Relaxed structures from a DFT study of Co on Si's site at the 90° Shockley partial in Si (Fd-3m)

They can include metastable forms and reference structures, such as a clean host or a free molecule. Learned potentials proposed many of the starting structures, and made any amorphous part.

The defect in the dipole's cell (CoSi575), relaxed in r2SCAN:
576
Lattice="18.8602 -18.9094 0.0129 21.0645 18.9094 -0.0214 0 0 15.3992" pbc="T T T"
Si 19.638 -16.149 0.015
Si 21.828 -15.346 0.018
Si 15.065 -13.001 0.012
Si 21.738 -12.986 0.013
Si 17.287 -12.205 0.015
Si 23.923 -12.152 0.012
Si 10.545 -9.874 0.016
Si 17.26 -9.839 0.012
Si 23.903 -9.807 0.009
Si 19.486 -9.052 0.012
Si 19.52 -6.692 0.014
Si 26.134 -6.674 0.001
Si 8.26 -5.887 0.009
Si 15.069 -5.898 0.007
Si 21.746 -5.899 0.011
Si 28.33 -5.866 -0.001
Si 15.169 -3.531 0.008
Si 21.855 -3.544 0.016
Si 3.679 -2.76 0.017
Si 17.444 -2.758 0.009
Si 24.081 -2.747 0.005
Si 17.745 -0.408 0.018
Si 24.412 -0.407 -0.001
Si 1.078 0.395 0.022
Si 19.986 0.393 0.002
Si 20.267 2.744 0.012
Si 34.001 2.701 0.005
Si 7.339 2.792 0.002
Si 13.745 2.896 0.018
Si 29.302 3.407 0.041
Si 22.519 3.532 0.011
Si 36.214 3.542 -0.001
Si 15.956 3.603 0.01
Si 29.352 5.809 0.021
Si 16.017 5.939 0.01
Si 22.623 5.892 0.008
Si 31.599 6.632 -0.003
Si 18.228 6.707 0.005
Si 24.87 6.661 0.01
Si 24.897 9.032 0.004
Si 18.249 9.055 0.003
Si 13.848 9.828 0.021
Si 20.458 9.844 -0.001
Si 27.13 9.821 0.014
Si 13.819 12.161 0.046
Si 20.422 12.202 -0.007
Si 27.104 12.199 0
Si 22.632 12.989 -0.007
Si 22.534 15.35 -0.012
Si 3.344 -0.399 0.077
Si 7.628 0.428 0.072
Si 30.59 -2.857 0.152
Si 13.35 0.613 0.265
Si 31.092 -0.612 0.65
Si 11.136 0.617 1.258
Si 33.311 -0.595 1.645
Si 11.72 -3.426 1.808
Si 10.578 2.869 1.762
Si 16.316 -16.148 1.934
Si 18.52 -15.348 1.94
Si 18.419 -12.989 1.937
Si 25.024 -12.954 1.923
Si 13.891 -12.259 1.936
Si 20.628 -12.197 1.936
Si 13.891 -9.866 1.929
Si 20.597 -9.839 1.934
Si 27.186 -9.808 1.905
Si 16.13 -9.064 1.939
Si 29.4 -9.068 1.915
Si 9.429 -9.046 1.942
Si 22.805 -9.037 1.936
Si 16.166 -6.687 1.943
Si 22.836 -6.686 1.936
Si 29.39 -6.741 1.911
Si 9.435 -6.641 1.93
Si 18.413 -5.908 1.94
Si 25.05 -5.898 1.928
Si 11.686 -5.826 1.87
Si 4.833 -3.538 1.946
Si 18.519 -3.543 1.947
Si 25.139 -3.546 1.932
Si 33.741 -2.884 1.916
Si 20.769 -2.753 1.938
Si 14.058 -2.701 1.912
Si 21.029 -0.398 1.938
Si 27.544 -0.399 1.879
Si 23.287 0.39 1.903
Si 37.688 0.398 1.889
Si 23.618 2.736 1.935
Si 4.075 2.762 1.932
Si 16.97 2.753 1.94
Si 32.719 3.378 1.924
Si 19.197 3.541 1.938
Si 25.917 3.465 1.919
Si 6.227 3.611 1.905
Si 12.713 3.732 1.923
Si 25.99 5.847 1.926
Si 32.715 5.794 1.918
Si 19.301 5.898 1.932
Si 12.734 6.04 1.93
Si 14.952 6.738 1.935
Si 21.526 6.69 1.931
Si 8.342 6.776 1.862
Si 28.266 9.021 1.938
Si 14.953 9.066 1.941
Si 21.558 9.052 1.927
Si 17.154 9.846 1.927
Si 23.784 9.836 1.926
Si 17.114 12.191 1.919
Si 23.757 12.204 1.922
Si 19.309 12.986 1.917
Si 25.98 13.004 1.925
Si 19.205 15.339 1.904
Si 21.394 16.139 1.909
Si 21.066 18.499 1.91
Si 31.593 -6.008 2.011
Si 27.352 -2.761 1.955
Si 7.057 -2.708 1.956
Si 14.531 -0.372 2.013
Si 4.476 0.413 1.997
Si 16.75 0.398 1.966
Si 30.368 2.635 2.022
Si 28.248 6.62 1.958
Si 31.573 -3.686 2.076
Si 6.789 -0.34 2.106
Si 29.758 0.335 2.305
Si 11.237 -0.341 3.467
Si 34.256 0.339 3.652
Si 9.468 3.687 3.696
Si 26.089 -9.065 3.84
Si 12.774 -9.034 3.846
Si 12.792 -6.634 3.826
Si 28.306 -6.032 3.847
Si 10.66 -2.649 3.756
Si 36.564 -0.416 3.77
Si 1.092 0.401 3.835
Si 26.502 0.368 3.805
Si 33.981 2.703 3.819
Si 13.687 2.785 3.831
Si 36.206 3.53 3.83
Si 9.448 6.013 3.764
Si 24.879 6.672 3.848
Si 11.64 6.783 3.848
Si 18.239 9.036 3.849
Si 11.633 9.106 3.849
Si 24.913 9.05 3.847
Si 20.414 12.191 3.844
Si 27.147 12.248 3.846
Si 22.623 12.977 3.845
Si 22.517 15.337 3.835
Si 18.107 16.146 3.829
Si 19.643 -16.147 3.864
Si 21.83 -15.344 3.868
Si 15.061 -13.012 3.855
Si 21.732 -12.991 3.862
Si 17.285 -12.215 3.86
Si 23.925 -12.192 3.858
Si 10.546 -9.875 3.862
Si 17.261 -9.848 3.859
Si 23.889 -9.848 3.857
Si 19.486 -9.06 3.859
Si 19.521 -6.699 3.86
Si 26.091 -6.737 3.851
Si 15.054 -5.871 3.866
Si 21.745 -5.903 3.86
Si 8.322 -5.806 3.864
Si 28.323 -3.727 3.851
Si 34.814 -3.606 3.864
Si 15.128 -3.493 3.874
Si 21.849 -3.547 3.861
Si 8.31 -3.39 3.854
Si 3.654 -2.769 3.86
Si 24.074 -2.757 3.857
Si 17.421 -2.744 3.873
Si 3.327 -0.408 3.864
Si 17.717 -0.394 3.934
Si 24.285 -0.402 3.852
Si 13.435 0.427 3.908
Si 19.982 0.395 3.892
Si 20.273 2.747 3.865
Si 26.978 2.694 3.892
Si 7.294 2.895 3.857
Si 15.906 3.55 3.861
Si 22.524 3.538 3.858
Si 29.353 5.815 3.914
Si 15.996 5.902 3.86
Si 22.63 5.902 3.856
Si 31.605 6.63 3.852
Si 18.212 6.683 3.856
Si 13.857 9.815 3.873
Si 20.449 9.832 3.852
Si 27.151 9.855 3.854
Si 13.84 12.137 3.898
Si 16.018 12.959 3.853
Si 30.46 -2.871 4.007
Si 29.317 3.416 3.974
Si 7.701 0.603 4.123
Si 29.894 -0.622 4.504
Si 9.905 0.609 5.125
Si 27.693 -0.616 5.535
Si 10.444 2.854 5.629
Si 11.711 -3.435 5.742
Si 33.421 -0.428 5.683
Si 37.696 0.394 5.693
Si 8.355 6.752 5.715
Si 21.099 18.508 5.736
Si 16.296 -16.155 5.78
Si 18.505 -15.358 5.788
Si 18.41 -12.998 5.788
Si 25.021 -12.943 5.797
Si 13.938 -12.208 5.781
Si 20.62 -12.208 5.788
Si 20.586 -9.85 5.788
Si 13.914 -9.832 5.77
Si 27.193 -9.824 5.761
Si 22.794 -9.058 5.782
Si 29.4 -9.061 5.79
Si 9.429 -9.05 5.789
Si 16.149 -9.048 5.782
Si 16.181 -6.68 5.781
Si 22.817 -6.71 5.786
Si 29.396 -6.74 5.795
Si 9.434 -6.648 5.786
Si 31.603 -6.004 5.83
Si 18.425 -5.905 5.785
Si 25.028 -5.94 5.778
Si 11.682 -5.833 5.764
Si 4.816 -3.554 5.778
Si 25.09 -3.605 5.786
Si 18.535 -3.545 5.787
Si 27.3 -2.898 5.764
Si 20.785 -2.751 5.79
Si 33.703 -2.792 5.767
Si 7.026 -2.71 5.77
Si 14.02 -2.695 5.823
Si 21.063 -0.4 5.806
Si 4.31 0.405 5.819
Si 23.298 0.401 5.799
Si 16.959 2.748 5.792
Si 4.076 2.772 5.782
Si 23.602 2.751 5.793
Si 19.195 3.534 5.79
Si 25.875 3.524 5.798
Si 32.856 3.505 5.779
Si 6.234 3.63 5.801
Si 12.656 3.59 5.755
Si 12.699 5.938 5.762
Si 19.3 5.895 5.784
Si 25.974 5.888 5.788
Si 32.782 5.879 5.771
Si 14.917 6.692 5.783
Si 21.529 6.681 5.784
Si 28.228 6.662 5.808
Si 14.938 9.03 5.793
Si 21.558 9.043 5.778
Si 28.258 9.047 5.786
Si 17.145 9.815 5.773
Si 23.786 9.819 5.779
Si 17.12 12.158 5.764
Si 23.753 12.189 5.769
Si 19.307 12.984 5.766
Si 25.972 12.989 5.77
Si 19.215 15.344 5.756
Si 21.405 16.143 5.761
Si 31.579 -3.682 5.874
Si 6.522 -0.375 5.882
Si 16.597 0.405 5.863
Si 30.632 2.677 5.878
Si 14.271 -0.333 5.955
Si 31.238 0.367 6.124
Si 9.811 -0.373 7.311
Si 10.407 -2.682 7.598
Si 36.723 -0.411 7.65
Si 26.776 0.322 7.552
Si 34.516 0.371 7.58
Si 9.463 3.679 7.589
Si 9.439 6.002 7.644
Si 19.636 -16.15 7.716
Si 21.826 -15.349 7.718
Si 15.07 -12.996 7.712
Si 21.735 -12.99 7.714
Si 17.291 -12.202 7.715
Si 23.921 -12.159 7.713
Si 10.55 -9.866 7.715
Si 17.262 -9.835 7.713
Si 23.898 -9.816 7.711
Si 12.785 -9.053 7.697
Si 19.488 -9.051 7.713
Si 26.106 -9.033 7.687
Si 12.816 -6.667 7.676
Si 19.522 -6.688 7.715
Si 26.128 -6.693 7.704
Si 8.259 -5.886 7.71
Si 15.072 -5.895 7.708
Si 21.75 -5.898 7.713
Si 28.341 -5.929 7.716
Si 28.386 -3.587 7.722
Si 34.809 -3.633 7.667
Si 8.184 -3.512 7.698
Si 15.173 -3.528 7.71
Si 21.861 -3.538 7.719
Si 3.679 -2.76 7.718
Si 17.449 -2.756 7.715
Si 24.097 -2.752 7.714
Si 17.759 -0.406 7.732
Si 24.462 -0.409 7.658
Si 1.074 0.394 7.727
Si 20.008 0.391 7.729
Si 20.272 2.744 7.72
Si 27.028 2.681 7.678
Si 34.014 2.705 7.706
Si 7.338 2.792 7.702
Si 13.743 2.898 7.718
Si 29.334 3.432 7.74
Si 22.524 3.531 7.727
Si 36.223 3.547 7.698
Si 15.954 3.604 7.712
Si 29.362 5.827 7.717
Si 16.016 5.94 7.711
Si 22.625 5.892 7.716
Si 31.609 6.642 7.696
Si 11.643 6.749 7.685
Si 18.228 6.708 7.707
Si 24.874 6.653 7.728
Si 24.899 9.027 7.713
Si 11.638 9.073 7.694
Si 18.248 9.056 7.704
Si 13.851 9.819 7.717
Si 20.458 9.845 7.701
Si 27.129 9.822 7.715
Si 13.828 12.148 7.741
Si 20.421 12.203 7.694
Si 27.103 12.199 7.701
Si 16.021 12.94 7.679
Si 22.632 12.989 7.694
Si 22.534 15.35 7.69
Si 18.106 16.133 7.678
Si 30.601 -2.863 7.83
Si 3.341 -0.4 7.779
Si 7.626 0.428 7.771
Si 13.348 0.615 7.967
Si 31.15 -0.615 8.293
Si 11.133 0.617 8.957
Si 33.334 -0.61 9.332
Si 11.72 -3.425 9.507
Si 10.577 2.869 9.461
Si 16.317 -16.148 9.638
Si 18.52 -15.347 9.642
Si 18.42 -12.988 9.638
Si 25.023 -12.955 9.625
Si 13.897 -12.254 9.635
Si 20.628 -12.196 9.637
Si 13.895 -9.861 9.63
Si 20.599 -9.838 9.635
Si 27.185 -9.81 9.611
Si 16.134 -9.061 9.64
Si 29.4 -9.075 9.63
Si 9.431 -9.045 9.642
Si 22.807 -9.036 9.637
Si 29.39 -6.751 9.642
Si 16.172 -6.683 9.644
Si 22.841 -6.683 9.637
Si 9.435 -6.64 9.63
Si 18.42 -5.904 9.643
Si 25.056 -5.894 9.629
Si 11.687 -5.825 9.57
Si 4.832 -3.538 9.648
Si 18.531 -3.539 9.649
Si 25.16 -3.541 9.643
Si 33.751 -2.898 9.607
Si 27.382 -2.77 9.649
Si 14.057 -2.7 9.611
Si 20.786 -2.749 9.646
Si 21.102 -0.401 9.649
Si 27.621 -0.409 9.597
Si 23.402 0.372 9.63
Si 37.691 0.398 9.612
Si 23.645 2.724 9.64
Si 4.074 2.762 9.633
Si 16.97 2.755 9.642
Si 32.732 3.389 9.622
Si 19.197 3.542 9.642
Si 6.226 3.611 9.606
Si 12.711 3.733 9.623
Si 26.004 5.824 9.645
Si 32.722 5.803 9.617
Si 19.3 5.899 9.633
Si 12.733 6.041 9.632
Si 14.95 6.739 9.636
Si 21.526 6.69 9.636
Si 8.341 6.775 9.565
Si 28.267 9.021 9.637
Si 14.952 9.067 9.644
Si 21.558 9.052 9.629
Si 17.153 9.847 9.628
Si 23.784 9.836 9.63
Si 17.114 12.191 9.622
Si 23.757 12.204 9.624
Si 19.308 12.987 9.619
Si 25.98 13.004 9.626
Si 19.205 15.34 9.609
Si 21.394 16.14 9.612
Si 21.068 18.5 9.624
Si 31.597 -6.025 9.699
Si 7.056 -2.708 9.656
Si 14.53 -0.371 9.713
Si 4.475 0.413 9.699
Si 16.749 0.4 9.67
Si 30.389 2.652 9.718
Si 25.947 3.429 9.662
Si 28.254 6.62 9.661
Si 31.586 -3.708 9.752
Si 6.788 -0.341 9.806
Si 29.842 0.343 9.93
Si 11.234 -0.342 11.165
Si 34.207 0.326 11.369
Si 9.467 3.687 11.397
Si 26.089 -9.053 11.543
Si 12.776 -9.032 11.546
Si 12.793 -6.632 11.525
Si 10.659 -2.649 11.455
Si 36.535 -0.419 11.483
Si 1.095 0.402 11.543
Si 33.972 2.697 11.524
Si 13.685 2.785 11.53
Si 36.199 3.526 11.532
Si 9.448 6.012 11.466
Si 18.237 9.038 11.55
Si 24.915 9.044 11.548
Si 20.413 12.192 11.545
Si 27.147 12.246 11.546
Si 22.621 12.98 11.545
Si 22.516 15.339 11.538
Si 18.099 16.146 11.531
Si 19.644 -16.146 11.567
Si 21.831 -15.341 11.57
Si 15.059 -13.015 11.557
Si 21.733 -12.988 11.563
Si 17.284 -12.215 11.561
Si 23.926 -12.187 11.559
Si 10.549 -9.873 11.562
Si 17.263 -9.848 11.56
Si 23.892 -9.841 11.559
Si 19.489 -9.058 11.56
Si 19.529 -6.697 11.562
Si 26.094 -6.722 11.558
Si 28.293 -5.987 11.56
Si 15.055 -5.87 11.565
Si 21.754 -5.898 11.562
Si 8.322 -5.807 11.564
Si 28.313 -3.667 11.596
Si 34.807 -3.61 11.567
Si 15.13 -3.492 11.572
Si 21.87 -3.545 11.565
Si 8.31 -3.391 11.554
Si 3.654 -2.769 11.562
Si 24.098 -2.752 11.574
Si 17.424 -2.743 11.571
Si 3.329 -0.407 11.568
Si 17.73 -0.394 11.627
Si 24.437 -0.417 11.593
Si 13.43 0.426 11.605
Si 20.004 0.391 11.582
Si 27.04 2.61 11.634
Si 20.281 2.744 11.562
Si 7.294 2.894 11.557
Si 22.535 3.528 11.558
Si 15.903 3.553 11.561
Si 29.363 5.816 11.612
Si 15.993 5.905 11.561
Si 22.635 5.893 11.554
Si 31.609 6.633 11.551
Si 18.21 6.686 11.556
Si 24.885 6.663 11.553
Si 11.64 6.781 11.553
Si 11.633 9.102 11.559
Si 13.854 9.819 11.575
Si 20.447 9.834 11.552
Si 27.152 9.852 11.555
Si 13.834 12.142 11.602
Si 16.015 12.956 11.555
Si 30.487 -2.887 11.663
Si 26.758 0.197 11.702
Si 29.331 3.422 11.677
Si 7.702 0.603 11.823
Si 29.792 -0.679 12.071
Si 9.906 0.608 12.825
Si 10.445 2.853 13.329
Si 11.71 -3.436 13.44
Si 27.367 -2.552 13.446
Co 27.982 -0.434 13.4
Si 33.301 -0.449 13.382
Si 37.681 0.392 13.395
Si 8.355 6.755 13.416
Si 21.09 18.508 13.438
Si 16.293 -16.155 13.481
Si 18.504 -15.355 13.489
Si 18.413 -12.993 13.488
Si 25.022 -12.94 13.497
Si 13.931 -12.215 13.482
Si 20.625 -12.197 13.489
Si 13.911 -9.837 13.47
Si 20.599 -9.836 13.488
Si 27.192 -9.821 13.461
Si 9.428 -9.053 13.489
Si 16.146 -9.051 13.482
Si 22.81 -9.029 13.482
Si 29.394 -9.049 13.492
Si 9.434 -6.651 13.485
Si 16.18 -6.682 13.48
Si 22.85 -6.672 13.488
Si 29.382 -6.724 13.495
Si 31.591 -5.994 13.533
Si 18.425 -5.906 13.483
Si 25.067 -5.867 13.482
Si 11.68 -5.834 13.464
Si 4.817 -3.555 13.478
Si 18.536 -3.546 13.484
Si 25.195 -3.507 13.498
Si 20.786 -2.752 13.485
Si 33.684 -2.797 13.467
Si 7.027 -2.71 13.47
Si 14.018 -2.696 13.52
Si 21.08 -0.402 13.495
Si 4.316 0.407 13.519
Si 16.593 0.405 13.55
Si 23.324 0.383 13.487
Si 16.958 2.748 13.488
Si 23.614 2.734 13.489
Si 4.078 2.773 13.482
Si 19.194 3.534 13.482
Si 25.894 3.491 13.496
Si 32.84 3.493 13.482
Si 6.235 3.632 13.501
Si 12.658 3.587 13.456
Si 12.701 5.934 13.463
Si 19.299 5.895 13.479
Si 25.981 5.863 13.485
Si 32.773 5.869 13.473
Si 14.916 6.696 13.485
Si 21.528 6.68 13.478
Si 28.23 6.653 13.508
Si 14.935 9.036 13.496
Si 21.558 9.043 13.474
Si 28.258 9.04 13.487
Si 17.144 9.816 13.475
Si 23.785 9.823 13.473
Si 17.116 12.16 13.467
Si 23.753 12.191 13.467
Si 19.304 12.985 13.467
Si 25.973 12.989 13.469
Si 19.209 15.344 13.458
Si 21.399 16.144 13.462
Si 31.556 -3.673 13.575
Si 6.525 -0.375 13.582
Si 14.268 -0.334 13.649
Si 30.611 2.664 13.583
Si 31.054 0.323 13.836
Si 9.813 -0.373 15.011
Si 26.721 0.208 15.172
Si 10.408 -2.682 15.297
Si 36.681 -0.414 15.337
Si 34.455 0.361 15.256
Si 9.465 3.678 15.288
Si 9.44 6.002 15.342
Si 12.781 -9.058 15.397
Si 26.109 -9.019 15.384
Si 12.813 -6.671 15.375
Si 34.794 -3.628 15.371
Si 8.185 -3.512 15.398
Si 28.359 -3.497 15.388
Si 27.005 2.606 15.377
Si 11.644 6.748 15.382
Si 11.639 9.072 15.386
Si 16.014 12.945 15.38
Si 18.094 16.133 15.377
